First-principles data

formula & space group & method & resistivity × MFP, worst axis [×10⁻¹⁶ Ω m²] \\
\hline
CoCu3Ga6 & P3m1 & r2SCAN & 41.7 \\
Ti6CoRh5 & Cmmm & r2SCAN & 12.8 \\
Co2LaCaGe4 & #38 & r2SCAN & 41.1 \\
Zn3IrSr3 & #12 & r2SCAN & 36.6 \\
Sr2AgGa7 & P-4m2 & r2SCAN & 34.8 \\
LaIr5P2 & Immm & r2SCAN & 29.4 \\
Al2ZnPd2 & #127 & r2SCAN & 19.1 \\
Co3ZrB2 & #166 & r2SCAN & 31.0 \\
Sn3Sc5S & #193 & r2SCAN & 45.8 \\
Hf6IrTe2 & P-62m & r2SCAN & 69.3 \\
NiTaSi & #62 & r2SCAN & 27.3 \\
Pd7CaTe2 & #139 & r2SCAN & 18.6 \\